HSE06 hybrid DFT run on trigonal Al₂TbSi₂ (P3̄m1) (remark: doubtful: the run may have ended in a false, metastable or unconverged electronic or spin state) finished: density of electronic states g(E) within roughly 0.2 eV on either side of the Fermi level = 0.768 states/eV per atom, spin polarization near the Fermi level = -74.34 %, largest single-site spin moment (m_max) = 5.855 Bohr magnetons
rVV10 run on trigonal WTa₂Se₄Te₂ (P3m1), I replacing Se (I_Se) (site 2 of 4), 1-in-16 replacement (remark: doubtful: the cells may differ in a second way, such as a distortion that only some of them made, so their differences needn't come from the stated change) finished: density of electronic states g(E) within roughly 0.4 eV on either side of the Fermi level = 0.487 states/eV per atom
DFT-LDA run on orthorhombic InNbO₄ (indium orthoniobate) (Pnc2), neutral Nb self-interstitial (Nbᵢ), 24-atom host supercell (remark: doubtful) finished: total spin magnetic moment of the cell = 0.003 Bohr magnetons, largest single-site spin moment (m_max) = 0.000 Bohr magnetons
r2SCAN meta-GGA run on monoclinic Cr₂₁VNb₂ (C2/m) finished: density of electronic states g(E) within roughly 0.4 eV on either side of the Fermi level = 0.592 states/eV per atom, mixing enthalpy with respect to P4/mmm VCr₇ and P4/mmm NbCr₇ = 3.055 meV atom⁻¹
v2-sregTM run on monoclinic VFrTe₂ (C2/c), (001) slab, 11.3 Å thick film (remark: doubtful: the cell's symmetry or starting geometry may have kept it from a lower structure) finished: E_vac − E_F = 3.98 eV
r2SCAN meta-GGA run on orthorhombic Pb₂SrTe₂Se (Immm) finished: modulus of rigidity (Hill average) = 23.25 GPa, E_Hill = 58.95 GPa, mixing enthalpy with respect to Immm SrPb₂Te₃ and Immm SrPb₂Se₃ = 16.02 meV atom⁻¹, Hill-averaged Poisson ratio = 0.268, longitudinal sound velocity v_l (polycrystalline) = 3.280 km s⁻¹, polycrystalline shear wave velocity = 1.847 km s⁻¹
DFT-LDA run on KCuTe (P-6m2), (11-20) surface, 6.6 Å film finished: theoretical E_g = 1.44 eV
r2SCAN meta-GGA run on monoclinic AuLiP₂ (C2/m), Zn replacing Au (Zn_Au), 1-in-12 replacement (remark: doubtful) finished: substitutional energy = 0.77 eV